DFT results

At the DFT-LDA level, Zr2O [P42/mnm, #136] shows a density of states within about 0.4 eV of the Fermi level of 0.583 states/eV per atom.
According to r2SCAN+rVV10, Ag4Mn3Te8 [R-3m] has a density of states within about 0.4 eV of the Fermi level of 0.490 states/eV per atom, a spin polarisation near the Fermi level of 43.60 % and a largest spin moment on one atom of 4.070 μB.
At the r2SCAN meta-GGA level, molybdenum-site platinum (Pt(Mo)) in MoAl5 [R-3c, #167] (substitution level 1/8) shows a lattice constant a of 4.886 Å, a lattice constant c of 26.38 Å, a mean distance from the doped site to its 12 nearest neighbours of 2.795 Å and a change in volume per atom of -0.052 %.
At the r2SCAN meta-GGA level, a neutral vacancy on the manganese sublattice (V(Mn)) (site 1 of 5) in TiMn3 [P3m1, #156] (36-atom simulation cell, Mn-rich chemical potentials) (remark: doubtful: it includes the strain energy of another functional's geometry) shows a formation energy of 2.8 eV.
At the DFT (PBEsol) level, Si5C3 [P3m1, #156] shows a volume of 12 Å³/atom.
At the HSE06 hybrid DFT level, a neutral vacancy on the oxygen sublattice (V(O)) (2-fold site) in K2WO3S [C2/m, #12] (28 atoms per supercell) shows a mean outward shift of the defect site's first shell of neighbours of 0.301 Å and a largest shift of a host atom of 0.304 Å.
According to PET-OMat-S (machine-learned potential), ordered AlP0.5As0.5 [P-1, #2] has a volume of 17 Å³/atom.
At the MS-B86bl level, neutral gallium on the platinum site (Ga(Pt)) in Hf4PtGa3 [Pmm2, #25] (32 atoms per supercell) shows a density of states within about 0.4 eV of the Fermi level of 0.598 states/eV per atom.
According to DFT (PBEsol), ordered Ba0.25Sr0.75CuO2 [Cm, #8] has a mean distance from Sr to its 7 nearest neighbours of 2.629 Å and a mean distance from Ba to its 7 nearest neighbours of 2.670 Å.
At the DFT (PBEsol) level, a (100)-oriented NaCoF3 surface [Pnma, #62] (11.2 Å thick film) (remark: not the ground state) shows an electron affinity of 4.7 eV.
At the HSE06 hybrid DFT level, Ir substituting for V in A15 V3Sn [Pm-3n] (1 in 24) shows a substitution energy of -1.4 eV.
At the optB86b-vdW level, a (100)-oriented K2AgAuS2 surface [C2/m, #12] (12.1 Å thick film) (remark: doubtful: it includes the strain energy of another functional's geometry) shows a surface energy of 0.5 J/m2.
At the HSE06 hybrid DFT level, neutral aluminum on the nickel site (Al(Ni)) in NbRuNiAl [I-4m2, #119] (supercell size: 32 atoms, reference: pure elements) (remark: doubtful: it includes the strain energy of another functional's geometry) shows a formation energy of 0.4 eV.
According to HSE06 hybrid DFT, Cu substituting for Pd (site 2 of 2) in Pd2P2O7 [C2/c] (1 in 8) has a lattice constant a of 13.09 Å, a lattice constant b of 5.422 Å, a lattice constant c of 8.055 Å, a mean distance from the doped site to its 4 nearest neighbours of 1.972 Å and a change in volume per atom of -0.858 %.
At the r2SCAN meta-GGA level, ordered Mg0.125Hg0.875S0.25Te0.75 [Pm, #6] (remark: doubtful: the cell and its end members may not have kept one structure) shows an energy of mixing from Mg4STe3 and Hg4STe3 in the R3m structure of -26.69 meV/atom.
According to r2SCAN meta-GGA, LaY2Ag6Al6 [Fmmm, #69] has a volume of 20 Å³/atom.